Calculated properties

According to DFT-r2SCAN, a (101̄1) slab of rhombohedral Co₃Ga₄ (space group No. 166) (Ga-terminated, with Co, Ga, Co, Ga and Co beneath) has an out-of-plane displacement of outer gallium atoms (positive away from the slab centre) of -0.09 angstrom.
According to DFT-r2SCAN, a (001) slab of orthorhombic ReFeP (space group No. 62) (Re-terminated, with P beneath) has an out-of-plane displacement of outer rhenium atoms (positive away from the slab centre) of -0.21 angstrom.
At the DFT-r2SCAN level, a (010) slab of monoclinic HfZrO (space group No. 14) (terminated by a half-occupied layer of O, with HfZr beneath) shows an out-of-plane displacement of outer oxygen atoms (positive away from the slab centre) of -0.14 angstrom.
At the r2SCAN+rVV10 level, a (101̄4) slab of rhombohedral As₂Se₂S (space group No. 166) (As-terminated, with Se beneath) shows an out-of-plane displacement of outer arsenic atoms (positive away from the slab centre) of -0.36 angstrom.